{"compound": "cubic Ba₄PbSn₃O₁₂", "space_group": "#229", "system": "Sn-site Cr, 1 out of 6", "method": "HSE06 hybrid DFT", "computed gap between filled and empty levels [eV]": 2.008, "net spin moment of the cell [μB]": 2, "largest spin moment on one atom [μB]": 2.047}
{"compound": "monoclinic MnRuBi₂P₂", "space_group": "#6", "method": "MACE-MPA-0 (machine-learned potential)", "volume [Å³/atom]": 20}
{"compound": "orthorhombic CuMnO₂F₂", "space_group": "#65", "method": "r2SCAN+rVV10", "computed band gap [eV]": 0.0}
{"compound": "TaSn3S2Se6", "space_group": "P2/m", "system": "sheet, 1 layer", "method": "TM", "remark": "doubtful", "work function [eV]": 5.3}
{"compound": "hexagonal TiNiSi", "space_group": "#189", "system": "(101̄0) face, 15.7 Å thick layer", "method": "HISS", "work function [eV]": 3.5}
{"compound": "tetragonal Ca₂Ag₄ZnAl₃", "space_group": "#115", "method": "r2SCAN meta-GGA", "density of states within about 0.4 eV of the Fermi level [states/eV per atom]": 0.449}
{"compound": "monoclinic CaPtGe", "space_group": "#14", "method": "HSE06 hybrid DFT", "remark": "doubtful: it includes the strain energy of another functional's geometry", "formation energy [eV/atom]": -1.0}
{"compound": "tetragonal Ti₃VMn₄", "space_group": "#123", "method": "TM", "remark": "doubtful: the average over energy may be far from the value at the Fermi level itself, and can even change the other way", "density of states within about 0.4 eV of the Fermi level [states/eV per atom]": 1.065}
{"compound": "FeSn2", "space_group": "Fmmm", "system": "Pb substituting for Fe, 1 in 12", "method": "MACE-MPA-0 (machine-learned potential)", "substitution energy [eV]": 1.8}
{"compound": "tetragonal Mg₄Ga₂N", "space_group": "#141", "system": "(110) face, 7.5 Å thick layer", "method": "HSE06 hybrid DFT", "remark": "doubtful: it includes the strain energy of another functional's geometry", "surface energy [J/m2]": 1.3}
{"compound": "orthorhombic LaInPo₂", "space_group": "#38", "system": "(010) face, 8.9 Å thick layer", "method": "DFT (PBEsol)", "ionization potential [eV]": 4.4}
{"compound": "Fe₄Zn₃", "system": "film with its surfaces parallel to the (001) planes, approximately 10 Å thick, {100} in cubic notation", "method": "SCAN+rVV10", "remark": "doubtful", "work function [eV]": 4.3}